Calculated properties

## amorphous HfO2 with 6.7 OH/nm², HfCl4 adsorbed on a full inhibitor layer of dichlorodimethylsilane (bound by SiMe2Cl2 + H* → SiC2H6Cl* + HCl; 3.3 per nm²), 1.19 nm² supercell, gas pressure 10 Pa
transition-state theory on r2SCAN+rVV10 results
remark: not checked against measurements; one patch of a glass that a learned potential made; with estimated vibrations
log10 θ_mol,eq (fractional, non-reactive) at 250 °C: -7.6

## bare cubic TaN(100), distorted, bis(tert-butylimido)bis(dimethylamido)molybdenum adsorbed, 1.54 nm² cell
RPBE//r2SCAN+rVV10 results
remark: not checked against measurements; a structure isn't fully relaxed; its electronic state is in doubt; the adsorbed molecule has a nearly broken bond; the ideal slab's distortion is peculiar to this cell
molecular adsorption energy (negative if bound): -1.52 eV

## TiN (100), bare, bis(ethylcyclopentadienyl)ruthenium adsorbed on a full inhibitor layer of octylphosphonic acid (bound by OctPO3H2 → PC8H18O3* + ½ H2; 5.0 per nm²), less one molecule per cell,, surface cell area 1.78 nm²
optB88-vdW//r2SCAN+rVV10 results
remark: not checked against measurements; its electronic state is in doubt
molecular adsorption energy (negative if bound): -0.74 eV

## bare W(110), tetrakis(dimethylamido)hafnium adsorbed on a full inhibitor layer of pentanenitrile (bound by BuCN → C5H8N* + ½ H2; 2.7 per nm²), 1.48 nm² cell, gas at 10 Pa
transition-state theory on optB88-vdW//r2SCAN+rVV10 results
remark: not checked against measurements; with estimated vibrations
log10 θ_mol,eq (fractional, non-reactive) at 250 °C: -5.7

## amorphous Si2N2O with 1.7 NH2, 3.4 OH and 3.4 NH per nm², reaction O-H* + Ru(EtCp)2 → O-Ru(EtCp)* + EtCpH (Ru(EtCp)2 = bis(ethylcyclopentadienyl)ruthenium) at a full inhibitor layer of (dimethylamino)trimethylsilane (bound by SiMe3(NMe2) + H* → SiC3H9* + C2H7N; 2.5 per nm²), 1.18 nm² cell
ωB97M-V//r2SCAN+rVV10 results
remark: not checked against measurements; from a constrained structure, not a true saddle; its edge-sharing tetrahedra may be unusually reactive; one patch of a glass that a learned potential made; the slab has a lower form
transition-state energy relative to the separated reactants: 4.20 eV
activation barrier from the adsorbed state: 4.99 eV
change in transition-state energy on inhibition, inhibited minus uninhibited, most favourable site on each surface: 2.76 eV

## amorphous InGaZnO4 with 6.9 OH per nm², bis(cyclopentadienyl)ruthenium adsorbed, 1.16 nm² cell
r2SCAN+rVV10 results
remark: not checked against measurements; one patch of a glass that a learned potential made; the slab has a lower form
molecular adsorption energy (negative if bound): -1.02 eV

## Si0.5Ge0.5(100), with OH on each dimer's Si and H on its Ge, on alternate sides of the row, reaction Ge-H* + MoO2Cl2 → Ge-MoO2Cl* + HCl, 1.22 nm² cell, gas at 10 Pa
transition-state theory on optB88-vdW//r2SCAN+rVV10 results
remark: r2SCAN+rVV10 missed its lab check on sticking probabilities; a lower path may exist; a lower, reacted state exists; one random arrangement of the alloy; with estimated vibrations
lg(k/s⁻¹) for the reaction starting from the adsorbed state, 250 °C: 3.3

## clean Cu(111) surface, reaction HfCl4 → HfCl3* + Cl* at a full inhibitor layer of 1-hexene (bound by BuCHCH2 → C6H11* + ½ H2; 2.7 per nm²), 1.48 nm² supercell, gas pressure 10 Pa
transition-state theory on r2SCAN+rVV10 results
remark: not checked against measurements; the inhibitors move aside, over an unknown barrier; the product can fall back, so it assumes a further step that takes 1 s; the top may be a constrained point on the way into the layer; with estimated vibrations
log₁₀ of the net reaction rate per surface site (s⁻¹) at 150 °C, side reactions ignored: -0.3
log₁₀ of the net reaction rate per surface site (s⁻¹) at 250 °C, side reactions ignored: -2.5
log₁₀ of the net reaction rate per surface site (s⁻¹) at 350 °C, side reactions ignored: -4.1

## clean Pt(111) surface, reaction C5H7O2* + H2O → Hacac + OH* at a full inhibitor layer of acetylacetone (enol) (bound by Hacac → C5H7O2* + ½ H2; 2.4 per nm²), surface cell area 1.67 nm²
r2SCAN+rVV10 results
qB(reacting O, TS) from Bader charge analysis: -1.05 e
qB(reacting H, TS) from Bader charge analysis: 0.42 e

## amorphous MoO3 with 4.1 OH per nm² (a model of molybdenum's native oxide), carrying the product of O-H* + Ru(EtCp)(NC4H4) → O-Ru(EtCp)* + pyrrole, H2 adsorbed, surface cell area 1.46 nm²
HSE06-D3(BJ)//r2SCAN+rVV10 results
remark: not checked against measurements; one patch of a glass that a learned potential made; the precursor's own reaction is doubtful
molecular adsorption energy (negative if bound): -0.13 eV

## amorphous SiO2 with 4.1 OH/nm², HfCl4 adsorbed on a full inhibitor layer of benzoic acid (bound by PhCOOH + OH* → C7H5O2* + H2O; 3.4 per nm²), less one molecule per cell,, surface cell area 1.45 nm²
ωB97M-V//r2SCAN+rVV10 results
remark: not checked against measurements; one patch of a glass that a learned potential made; the slab has a lower form
molecular adsorption energy (negative if bound): -1.69 eV

## NH2/NH-terminated amorphous Si3N4 (4.3 NH2/nm², 4.3 NH/nm²), reaction Ru(acac)2(CO)2 → RuC12H14O6* (in which the surface's Si-N bond parts; Ru(acac)2(CO)2 = bis(acetylacetonato)dicarbonylruthenium), surface cell area 2.33 nm²
r2SCAN+rVV10 results
remark: this method missed its lab check on barriers; its edge-sharing tetrahedra may be unusually reactive; one patch of a glass that a learned potential made; the slab has a lower form
activation barrier from the adsorbed state: 1.43 eV
transition-state energy relative to the separated reactants: 0.40 eV

## amorphous Al2O3 with 7.2 OH/nm², reaction O-H* + MoF6 → O-MoF5* + HF at a full inhibitor layer of ethanol (bound by EtOH + OH* → C2H5O* + H2O; 5.4 per nm²), less one molecule per cell,, surface cell area 1.11 nm²
rev-vdW-DF2//r2SCAN+rVV10 results
remark: not checked against measurements; one patch of a glass that a learned potential made; the slab has a lower form
change in transition-state energy on inhibition, inhibited minus uninhibited, most favourable site on each surface: 1.02 eV

## TiC (100), bare, Mo(CO)6 adsorbed, surface cell area 1.21 nm²
rev-vdW-DF2//r2SCAN+rVV10 results
remark: not checked against measurements
molecular adsorption energy (negative if bound): -1.18 eV

## clean Ru(0001) surface, reaction Ru(EtCp)2 → C14H17Ru* + H* (by C-H scission; Ru(EtCp)2 = bis(ethylcyclopentadienyl)ruthenium) at a full inhibitor layer of acetone (bound by acetone → C3H5O* + ½ H2; 4.4 per nm²), 1.57 nm² supercell, gas pressure 10 Pa
transition-state theory on rev-vdW-DF2//r2SCAN+rVV10 results
remark: not checked against measurements; a spectator ligand has slipped on or left its metal; an unconfirmed saddle; the inhibitors move aside, over an unknown barrier; with estimated vibrations
activation energy for reaction out of the adsorbed state from the Arrhenius equation at 250 °C: 2.71 eV
lg(k/s⁻¹) for the reaction starting from the adsorbed state, 250 °C: -13.2
log10 of the backward rate constant (s⁻¹) at 250 °C: -0.5
log10 of the reactive sticking coefficient at 250 °C: -25.9

## disordered RuO2 layer on Ru(0001), with 3.8 OH per nm² (a model of ruthenium's native oxide), bis(ethylcyclopentadienyl)ruthenium adsorbed on a full inhibitor layer of aniline (bound by aniline + OH* → C6H6N* + H2O; 3.8 per nm²), surface cell area 1.57 nm²
r2SCAN+rVV10 results
remark: one patch of a glass that a learned potential made
closest H···H contact between the adsorbed molecule and the inhibitor layer: 2.24 Å
height of the precursor Ru atom above the topmost heavy atom of the undisturbed layer: 2.1 Å
Bader net charge of the adsorbate: 0.00 e